Simulation summary

Q: What does r2SCAN on r2SCAN+rVV10 geometries give for an I atom (bonded to Zr of the surface; accepting an H bond from O) of reacted HI (split into I (on Zr) and H (on O)) on bare m-ZrO₂(1̄11) surface (coverage 0.75 per nm²) (remark: other products may be lower)?
A: The net Bader charge of the iodine atom in the ground state is -0.66 e, the final-state Bader charge of I, including the core-hole charge is 0.07 e and the gain in QTAIM electron population of the adsorbate due to the core hole (exaggerates the charge transfer) is 0.27.

Q: What does r2SCAN on r2SCAN+rVV10 geometries give for an I atom (bonded to Si, and to Si of the surface) of intact adsorbed SiH2I2 on Si₀.₅Ge₀.₅(100)-p(2×2) (clean, asymmetric-dimer model) (coverage 0.82 per nm²) (remark: one random arrangement of the alloy; at best metastable, as a reacted form is lower)?
A: The net Bader charge of the iodine atom in the ground state is -0.45 e, the final-state Bader charge of I, including the core-hole charge is 0.05 e and the gain in QTAIM electron population of the adsorbate due to the core hole (exaggerates the charge transfer) is 0.33.

Q: What does r2SCAN on r2SCAN+rVV10 geometries give for an I atom (in HIOSb; bonded to Sb; accepting an H bond from O) of the adsorbed product of the step O-SbI2* + H2O → O-SbI(OH)* + HI (earlier: SbI3 binds at O-H and loses I as HI) on α-cristobalite SiO2(101) with 4.9 single silanols per nm² (coverage 0.61 per nm²) (remark: the product may have lower forms; less sure, as electrons probably drifted into a level that the hole pulls down)?
A: The final-state Bader charge of I, including the core-hole charge is 0.20 e and the gain in QTAIM electron population of the adsorbate due to the core hole (exaggerates the charge transfer) is 0.15.

Q: What does r2SCAN on r2SCAN+rVV10 geometries give for an I atom (bonded to Ti, and to 3 Ir of the surface) of intact adsorbed TiI4 on bare Ir(111) (coverage 0.98 per nm²) (remark: partly dissociated, with a bond stretched by over 18%; at best metastable, as a reacted form is lower)?
A: The net Bader charge of the iodine atom in the ground state is -0.17 e, the final-state Bader charge of I, including the core-hole charge is 0.05 e and the gain in QTAIM electron population of the adsorbate due to the core hole (exaggerates the charge transfer) is 0.86.